DFT results

DFT (r2SCAN) gives LiPbRhF6 (space group P-31c) an average partial charge on lithium by Bader partitioning of 0.92 e, an average partial charge on lead by Bader partitioning of 1.67 e, an average partial charge on rhodium by Bader partitioning of 1.66 e and an average partial charge on fluorine by Bader partitioning of -0.71 e.

DFT (r2SCAN) predicts that YFe2Ga2B (space group P4/mmm) has an average partial charge on yttrium by Bader partitioning of 1.68 e, an average partial charge on iron by Bader partitioning of 0.04 e, an average partial charge on gallium by Bader partitioning of -0.46 e and an average partial charge on boron by Bader partitioning of -0.85 e.

DFT (r2SCAN) predicts that NiRh9Pt2 (space group P4/mmm) has an average partial charge on nickel by Bader partitioning of 0.27 e, an average partial charge on rhodium by Bader partitioning of 0.04 e and an average partial charge on platinum by Bader partitioning of -0.30 e.

r2SCAN+U predicts that Sr2HfMoO6 (space group P21/c) has an average partial charge on strontium by Bader partitioning of 1.62 e, an average partial charge on hafnium by Bader partitioning of 2.66 e, an average partial charge on molybdenum by Bader partitioning of 2.36 e and an average partial charge on oxygen by Bader partitioning of -1.38 e.

r2SCAN+rVV10 predicts that SrSn5Br12 (space group C2/m) has an average partial charge on strontium by Bader partitioning of 1.58 e, an average partial charge on tin by Bader partitioning of 1.19 e and an average partial charge on bromine by Bader partitioning of -0.63 e.

r2SCAN+U+rVV10 predicts that Ge2MoF8 (space group P-1) has an average partial charge on germanium by Bader partitioning of 1.57 e, an average partial charge on molybdenum by Bader partitioning of 2.64 e and an average partial charge on fluorine by Bader partitioning of -0.72 e.

DFT (r2SCAN) gives TaV2W2Si10 (space group I4/mmm) an average partial charge on tantalum by Bader partitioning of 0.92 e, an average partial charge on vanadium by Bader partitioning of 0.89 e, an average partial charge on tungsten by Bader partitioning of 0.13 e and an average partial charge on silicon by Bader partitioning of -0.30 e.

r2SCAN+rVV10 predicts that Ag4SbTe2 (space group C2) has an average partial charge on silver by Bader partitioning of 0.11 e, an average partial charge on antimony by Bader partitioning of 0.07 e and an average partial charge on tellurium by Bader partitioning of -0.25 e.

DFT (r2SCAN) gives 6H-perovskite Ba3MgSb2O9 an average partial charge on barium by Bader partitioning of 1.61 e, an average partial charge on magnesium by Bader partitioning of 1.78 e, an average partial charge on antimony by Bader partitioning of 2.97 e and an average partial charge on oxygen by Bader partitioning of -1.39 e.

r2SCAN+U+rVV10 gives Tl2CuBrCl3 (space group Cmmm) an average partial charge on thallium by Bader partitioning of 0.75 e, an average partial charge on copper by Bader partitioning of 0.98 e, an average partial charge on bromine by Bader partitioning of -0.60 e and an average partial charge on chlorine by Bader partitioning of -0.62 e.

DFT (r2SCAN) predicts that La7NiRh4 (space group Cm) has an average partial charge on lanthanum by Bader partitioning of 1.19 e, an average partial charge on nickel by Bader partitioning of -1.43 e and an average partial charge on rhodium by Bader partitioning of -1.72 e.

r2SCAN+rVV10 gives Na4NpSe5 (space group I4/m) an average partial charge on sodium by Bader partitioning of 0.85 e, an average partial charge on neptunium by Bader partitioning of 1.86 e and an average partial charge on selenium by Bader partitioning of -1.05 e.

DFT (r2SCAN) predicts that TaPd2Pt5 (space group I4/mmm) has an average partial charge on tantalum by Bader partitioning of 1.91 e, an average partial charge on palladium by Bader partitioning of 0.05 e and an average partial charge on platinum by Bader partitioning of -0.40 e.

DFT (r2SCAN) gives Fe2Pt (space group C2/m) an average partial charge on iron by Bader partitioning of 0.53 e and an average partial charge on platinum by Bader partitioning of -1.05 e.

r2SCAN+U gives Ra2PuSnO6 (space group Fm-3m) an average partial charge on radium by Bader partitioning of 1.61 e, an average partial charge on plutonium by Bader partitioning of 2.41 e, an average partial charge on tin by Bader partitioning of 2.53 e and an average partial charge on oxygen by Bader partitioning of -1.36 e.

DFT (r2SCAN) gives NbPd15Sn4 (space group P4/mmm) an average partial charge on niobium by Bader partitioning of 1.55 e, an average partial charge on palladium by Bader partitioning of -0.33 e and an average partial charge on tin by Bader partitioning of 0.84 e.

DFT (r2SCAN) gives Li2La2Rh4B (space group I4/mmm) an average partial charge on lithium by Bader partitioning of 0.84 e, an average partial charge on lanthanum by Bader partitioning of 1.30 e, an average partial charge on rhodium by Bader partitioning of -1.04 e and an average partial charge on boron by Bader partitioning of -0.12 e.

DFT (r2SCAN) predicts that Mo4InAlC2 (space group P-6m2) has an average partial charge on molybdenum by Bader partitioning of 0.58 e, an average partial charge on indium by Bader partitioning of -0.10 e, an average partial charge on aluminum by Bader partitioning of 0.68 e and an average partial charge on carbon by Bader partitioning of -1.45 e.

r2SCAN+rVV10 gives BaLuCuSe3 (space group Cmcm) an average partial charge on barium by Bader partitioning of 1.45 e, an average partial charge on lutetium by Bader partitioning of 1.91 e, an average partial charge on copper by Bader partitioning of 0.30 e and an average partial charge on selenium by Bader partitioning of -1.22 e.

DFT (r2SCAN) predicts that Y5PdCu4 (space group P4/mmm) has an average partial charge on yttrium by Bader partitioning of 1.54 e, an average partial charge on palladium by Bader partitioning of -1.70 e and an average partial charge on copper by Bader partitioning of -1.50 e.

r2SCAN+rVV10 gives C16H14INO (space group P21) an average partial charge on carbon by Bader partitioning of 0.07 e, an average partial charge on hydrogen by Bader partitioning of 0.10 e, an average partial charge on oxygen by Bader partitioning of -1.17 e, an average partial charge on nitrogen by Bader partitioning of -1.33 e and an average partial charge on iodine by Bader partitioning of 0.11 e.

DFT (r2SCAN) gives CaRh2Zn3 (space group P6/mmm) an average partial charge on calcium by Bader partitioning of 1.42 e, an average partial charge on rhodium by Bader partitioning of -0.83 e and an average partial charge on zinc by Bader partitioning of 0.08 e.

r2SCAN+rVV10 predicts that TaV2Se6 (space group C2/m) has an average partial charge on tantalum by Bader partitioning of 1.85 e, an average partial charge on vanadium by Bader partitioning of 1.39 e and an average partial charge on selenium by Bader partitioning of -0.77 e.

r2SCAN+rVV10 predicts that BaAl4Se7 (space group Pmn21) has an average partial charge on barium by Bader partitioning of 1.57 e, an average partial charge on aluminum by Bader partitioning of 2.23 e and an average partial charge on selenium by Bader partitioning of -1.50 e.

r2SCAN+rVV10 gives KTl3Th2Te6 (space group C2/m) an average partial charge on potassium by Bader partitioning of 0.77 e, an average partial charge on thallium by Bader partitioning of 0.49 e, an average partial charge on thorium by Bader partitioning of 2.02 e and an average partial charge on tellurium by Bader partitioning of -1.05 e.

DFT (r2SCAN) gives ZrAs2 (space group Pnma) an average partial charge on zirconium by Bader partitioning of 1.71 e and an average partial charge on arsenic by Bader partitioning of -0.86 e.

r2SCAN+rVV10 predicts that K2YbMgAs2 (space group P-4m2) has an average partial charge on potassium by Bader partitioning of 0.74 e, an average partial charge on ytterbium by Bader partitioning of 1.29 e, an average partial charge on magnesium by Bader partitioning of 1.51 e and an average partial charge on arsenic by Bader partitioning of -2.14 e.

DFT (r2SCAN) gives RaSrPdF6 (space group Aea2) an average partial charge on radium by Bader partitioning of 1.76 e, an average partial charge on strontium by Bader partitioning of 1.75 e, an average partial charge on palladium by Bader partitioning of 1.13 e and an average partial charge on fluorine by Bader partitioning of -0.77 e.

r2SCAN+rVV10 predicts that FrAtCl2 (space group R-3m) has an average partial charge on francium by Bader partitioning of 0.87 e, an average partial charge on astatine by Bader partitioning of 0.39 e and an average partial charge on chlorine by Bader partitioning of -0.63 e.

DFT (r2SCAN) gives Pd5Zn2Al (space group Pbam) an average partial charge on palladium by Bader partitioning of -0.60 e, an average partial charge on zinc by Bader partitioning of 0.53 e and an average partial charge on aluminum by Bader partitioning of 1.94 e.

DFT (r2SCAN) gives Hf3Cu2 (space group I4/mmm) an average partial charge on hafnium by Bader partitioning of 0.50 e and an average partial charge on copper by Bader partitioning of -0.75 e.

r2SCAN+rVV10 gives C6H5HgN5S2 (space group C2/c) an average partial charge on mercury by Bader partitioning of 0.82 e, an average partial charge on carbon by Bader partitioning of 0.66 e, an average partial charge on nitrogen by Bader partitioning of -1.32 e, an average partial charge on hydrogen by Bader partitioning of 0.25 e and an average partial charge on sulfur by Bader partitioning of 0.28 e.